compound; symmetry; case; method; remark; E_vac − E_VBM [eV]
tetragonal SrS₃ (strontium trisulfide); #113; (100) surface plane, 10.0 Å thick film; mBEEF; -; 5.62
monoclinic Ba₄GeBr₄(001) surface; #12; 10.0 Å thick film; HISS+SOC; -; 3.28
MgSnFeF6; C2; (100) surface, 7.9 Å film; PBEsol; -; 3.89
CdZn3Se2Te2; R3m; (11-20) surface, 8.4 Å film; r²SCAN; -; 5.71
monoclinic Sr₂CuP₂O₈(001) surface; #12; 18.8 Å thick film; HSE06; not the ground state; 7.11
scheelite-type CsTcO4; I41/a; (001) surface, 13.9 Å film; SOGGA; -; 7.25
monoclinic K₂HgTe₂(010) surface; #12; 7.0 Å thick film; PBEsol; -; 4.86
NH4At; P-43m; (110) surface, 15.4 Å film; r²SCAN; -; 5.12
tetragonal Rb₂TiCl₄Br₂(100) surface; #139; 14.3 Å thick film; HSE06; -; 7.55
trigonal Na₃Bi (sodium bismuthide); #165; (0001) surface plane, 14.4 Å thick film; r2SCAN+D4; -; 2.85
orthorhombic YTaN₂O(110) surface; #26; 9.0 Å thick film; HISS; -; 5.35
orthorhombic Ga₂NP(110) surface; #26; 15.2 Å thick film; r2SCAN+D3(BJ)-ATM; -; 5.43
rhombohedral SnAs (tin arsenide); #160; 2D sheet, number of layers: 1; LDA; -; 5.53
rhombohedral Ra₂AsI(112̄0) surface; #166; 7.4 Å thick film; PBEsol; -; 2.90
tetragonal SrCaTi₂O₆(100) surface; #121; 10.8 Å thick film; LDA+U; -; 6.41
Ga3Al2P4Sb; Imm2; (010) surface, 7.9 Å film; MVS; -; 5.24
triclinic NbSe₂IBr; #2; 2D sheet, number of layers: 1; rVV10; -; 5.31
monoclinic SnGeS₂Se₂; #11; 2D sheet, thickness of 4 layers; LDA; -; 6.02
tetragonal MgHg₄Se₅(100) surface; #119; 4.3 Å thick film; PBEsol; -; 5.48
rhombohedral CdHg₃S₂Te₂(112̄0) surface; #160; 10.9 Å thick film; HSE06; -; 5.71
tetragonal Li₄UO₅(110) surface; #87; 9.5 Å thick film; HSE06; -; 6.44
monoclinic USbAsO₆; #8; 2D sheet, thickness of 2 layers; rVV10+U; doubtful; 5.63
tetragonal Au₂ZnAt₄(101) surface; #121; 11.4 Å thick film; HSEsol; -; 5.73
Hg2ZnS3; Cmc21; (010) surface, 10.5 Å film; r²SCAN; -; 5.89